Computed values

Within PBEsol+DMFT, neutral cobalt on the nickel site (Co$_{\mathrm{Ni}}$) in Y$_2$CoNiB$_2$N$_2$ (P$\bar{4}$m2) (32-atom cell) is found to have a maximum long-time d-shell magnetic moment in the paramagnetic phase of 0.076 Bohr magnetons and a largest instantaneous d-shell magnetic moment of 1.414 Bohr magnetons.
NaZn$_2$AlSeS$_3$ (Cm) was studied in optB88-vdW (remark: doubtful), where its hole effective mass m$_h$* harmonically averaged over directions equals 1.037 m0.
Cd2Si2As3P (C2) was studied in hybrid DFT (HSE06), where its calculated VBM–CBM gap equals 1.73 eV.
ordered WSTe$_{0.25}$Se$_{0.75}$ (Cm) was studied in HSE06+D3(BJ) (remark: doubtful: it includes the strain energy of another functional's geometry), where its mixing enthalpy with respect to P$\bar{6}$m2 WSSe and P$\bar{6}$m2 WSTe equals 1.951 meV per atom.
Within r²SCAN+SOC, a (11$\bar{2}$0)-oriented surface of TiVMo$_2$N$_4$ (P$\bar{6}$m2) (5.6 Å film) is found to have a WF of 3.68 eV.
CoMgIn$_3$ (Pm$\bar{3}$m) was studied in rVV10, where its bulk modulus K equals 47 GPa.
Within r²SCAN+SOC, C substituting for P in Ga2AlN2P (P63mc) (1 in 6) (remark: doubtful: it includes the strain energy of another functional's geometry) is found to have an energy of substitution of 0.23 eV.
Mg$_3$PdAu$_5$Zn$_3$ (Imm2) was studied in DFT (r2SCAN), where its density of states N(E) averaged over approximately E$_F$ ± 0.4 eV equals 0.253 states/eV per atom and its Γ-point frequency of the computational cell's topmost phonon branch equals 267.7 cm⁻¹.
A (0001)-oriented surface of Co$_2$Ni$_3$Cu (P$\bar{3}$m1) (12.1 Å film) was studied in DFT (r2SCAN), where its γ$_{surf}$ equals 1.91 J/m2.
A (001)-oriented surface of ordered In$_{0.5}$Ga$_{0.5}$S (C2/c) (11.9 Å film) was studied in hybrid DFT (HSE06), where its calculated VBM–CBM gap equals 1.78 eV.
Within r²SCAN+D3(BJ), a (100)-oriented surface of Au$_2$Ag (Cmcm) (4.1 Å film) (remark: doubtful) is found to have a WF of 4.88 eV.
Within HISS, the neutral boron interstitial (B$_{\mathrm{i}}$) in SrNb$_5$O$_8$ (P4/m) (28-atom cell) is found to have a density of states N(E) averaged over approximately E$_F$ ± 0.4 eV of 0.098 states/eV per atom.
rhombohedral SiSbS3 (R-3) was studied in PBEsol+D3(BJ), where its calculated VBM–CBM gap equals 0.78 eV.
Within DFT (PBEsol), MgNi$_5$ (Cmmm) is found to have an atomic volume of 11.2 Å3/atom.
Within hybrid DFT (HSE06), a neutral vacant carbon site (Va$_{\mathrm{C}}$) (site 3 of 3) in TaNbCN (P3m1) (48-atom cell) is found to have a density of states N(E) averaged over approximately E$_F$ ± 0.4 eV of 0.302 states/eV per atom.
Within HSEsol, ordered InAs$_{0.125}$P$_{0.25}$Sb$_{0.625}$ (Cm) is found to have a calculated VBM–CBM gap of 0.00 eV.
Y$_5$Sc$_3$As$_4$P$_4$ (C2/m) was studied in DFT (PBEsol), where its G$_H$ equals 57.52 GPa, its polycrystalline Young's modulus (Hill) equals 142.4 GPa, its mixing enthalpy with respect to R$\bar{3}$m Y$_5$Sc$_3$As$_8$ and R$\bar{3}$m Y$_5$Sc$_3$P$_8$ equals 7.133 meV per atom, its VRH Poisson's ratio equals 0.238, its isotropic aggregate V$_P$ equals 5.867 km/s and its polycrystalline shear wave velocity equals 3.441 km/s.
A sheet of CdBr2 (R-3m) (2 layers) was studied in r²SCAN+D3(BJ), where its effective mass of electrons equals 0.33 m0.
Within DFT (PBEsol), the (100) surface of KH2MnPO5 (Pmn21) (5.7 Å film) (remark: not the ground state) is found to have an ionization potential of 4.09 eV.
Within r²SCAN+D3(BJ)-ATM, the neutral oxygen interstitial (O$_{\mathrm{i}}$) in MgY$_2$Sn$_9$ (P4/mmm) (24-atom cell) is found to have a density of states N(E) averaged over approximately E$_F$ ± 0.4 eV of 0.421 states/eV per atom.
Neutral antimony on the nitrogen site (Sb$_{\mathrm{N}}$) in Ga$_4$NP$_2$Sb (P3m1) (32-atom cell) was studied in hybrid DFT (HSE06), where its density of states N(E) averaged over approximately E$_F$ ± 0.4 eV equals 0.110 states/eV per atom.
Within hybrid DFT (HSE06), a (101) film of NbRh (about 11 Å thick, with Ta for the outermost Nb) is found to have a WF of 4.54 eV.
Within DFT (r2SCAN), a (10$\bar{1}$0)-oriented surface of GaBiTe$_2$ (R$\bar{3}$m) (7.6 Å film) is found to have a CBM depth below vacuum of 4.20 eV.
Within DFT (PBEsol), a (11$\bar{2}$0)-oriented surface of Ta$_2$TiSiC$_4$ (P3m1) (8.2 Å film) is found to have a γ$_{surf}$ of 2.14 J/m2.